Simulation summary

MoO3 (molybdenum(VI) oxide) [Pc]; r2SCAN+U, at 0 K, by one route; spontaneous polarization: 62.3 μC cm⁻²
Cu4Si3O8 [R-3m]; r2SCAN+U; ΔHf: -1.89 eV atom⁻¹
LiGa2SnSb [R3m], temperature: 300; Boltzmann equation in PET-MAD, on a structure that the potential relaxed and DFT didn't (remark: without scattering by electrons); isotropic average of the lattice thermal conductivity κl at 300 K from MLP-based BTE calculations: 8.32 W/mK; lattice thermal conductivity along the most conductive direction at 300 K from the Boltzmann transport equation with a machine-learned potential: 8.86 W/mK; lattice thermal conductivity along the least conductive direction at 300 K (BTE, machine-learned potential): 7.23 W/mK; ratio of maximum to minimum directional lattice thermal conductivity at 300 K from the Boltzmann transport equation with a machine learning interatomic potential: 1.23; mean phonon thermal conductivity κph at 300 K for isotopically pure material (Boltzmann transport, machine-learned force field): 8.47 W/mK; κph(300 K) along a from Boltzmann transport with a machine-learned force field: 8.86 W/mK
HgBe5I12 [C2]; r2SCAN, from the elastic constants; polycrystalline longitudinal sound velocity: 1.92 km s⁻¹; polycrystalline shear wave velocity vs: 1.12 km s⁻¹; θD from the elastic constants Cij: 103 K
Sc6O5N [P4/mmm], (110) surface; DFT-r2SCAN; work function Φ: 2.22 eV
ScSiSe3 [R-3]; r2SCAN+rVV10; ΔHf: -1.22 eV atom⁻¹
CsTaBr6 (cesium hexabromotantalate(V)) [R-3], (3-1-21) face; r2SCAN+rVV10; surface energy per unit area: 0.22 J/m²
K2AuAl3Te6 [Ibam]; DFT-HSE06; theoretical smallest direct gap: 1.57 eV
ordered PaGe0.5Si2.5 [P4/mmm]; DFT-r2SCAN; theoretical E_gap: 0.00 eV
Cd4GeTeS5 (001) [Cc]; DFT-r2SCAN; surface energy per unit area: 0.40 J/m²
NiV2O6 (nickel metavanadate) [P2_1/c]; DFT-r2SCAN; shear modulus G: 62 GPa; elastic modulus (E): 160 GPa
KPd6B4 [P6/mmm]; a learned potential, on a structure that the potential relaxed and DFT didn't; MLIP-relaxed volume (no DFT relaxation): 14.78 Å³/atom; MLIP formation energy (MLIP-relaxed structure, no DFT relaxation): -0.039 eV atom⁻¹; MLIP energy above competing phases (MLIP-relaxed structure, no DFT relaxation): 191 meV atom⁻¹
La2SiO5 [P21/c]; DFT-PBEsol; total magnetic moment per atom: 0.00 μB per atom
LiBa2UO4N [Cmme]; DFT-HSE06; theoretical smallest direct gap: 2.82 eV
Zr3SiC2 (10-11) [P6_3/mmc]; DFT-r2SCAN; surface energy per unit area: 2.10 J/m²
In2AlAsSe3 [P2221]; r2SCAN+rVV10; shear modulus G: 20 GPa; elastic modulus (E): 52 GPa
Pt2VO6 [I4/m]; r2SCAN+U (remark: the magnetic order is undecided); highest magnetic moment on any atom: 0.83 μ_B; magnetization: 0.00 T; FM stabilisation energy against the most favourable competing order: 0.0 meV per magnetic atom
Rb5Na2Er3(IO3)F15 [P3m1]; r2SCAN+rVV10; mean atomic volume: 17.0 Å³/atom
LiY4N4 [I4/mmm]; DFT-r2SCAN (remark: the magnetic order is undecided); highest magnetic moment on any atom: 0.04 μ_B; magnetization: 0.08 T; magnitude of the spin polarisation of the Fermi-level density of states: 55 %
Mg4B6O13 [I-43m]; DFT-r2SCAN; total magnetic moment per atom: 0.00 μB per atom
NiAlSi [P4_2/mmc], spin-orbit: if heavy; anisotropic Eliashberg theory in r2SCAN; anisotropic Eliashberg Tc (r2SCAN, with any spin-orbit correction): 0.0 K
SrLaC4 (001) [Imma]; DFT-r2SCAN; work function Φ: 2.35 eV
ordered Hf2Ni2GaSb0.5As0.5 [Pm]; r2SCAN, with independent particles; thin-film extinction coefficient (k) at λ = 365 nm: 2.27; film n at 365 nm: 2.72
Na4WO5 [P-1]; r2SCAN+U; compression modulus: 70 GPa
LiNbO3 [R3]; DFT-HSE06; ΔHf: -2.62 eV atom⁻¹; vs experimental value: LiNbO3 (R3c): formation enthalpy = -1338 kJ/mol, or -2.774 eV/atom
ordered Ge0.75Si0.25O2 (001) [C2/m]; DFT-r2SCAN; surface energy per unit area: 1.21 J/m²
Li3SbSe3 [Pna2_1]; r2SCAN+rVV10; pressure derivative of the average refractive index (dn/dP): 57.18 10⁻³ per GPa; maximum stress-optic coefficient: 50.46 per TPa; highest AO figure of merit for longitudinal acoustic waves: 212.54 10⁻¹⁵ s³/kg; maximum n⁷p²/(ρv) for Brillouin scattering: 1241 10⁻⁹ m² s/kg
KSr3Cd2Ga3Ge18 [R3]; r2SCAN+rVV10; total magnetic moment per atom: 0.00 μB per atom
MgScTi6N8 [Fm-3m]; DFT-r2SCAN; ΔHf: -1.86 eV atom⁻¹
CaTiSiF2 [P3m1]; DFT-r2SCAN; ΔHf: -2.19 eV atom⁻¹
Li2In3Sn3 [R-3m], (01-12) surface; DFT-r2SCAN; surface energy per unit area: 0.53 J/m²
Sn3O4 (tritin tetroxide) [P4_2/mbc]; DFT-r2SCAN; mass density: 5.95 g/cm^3; atomization energy per atom: 4.59 eV atom⁻¹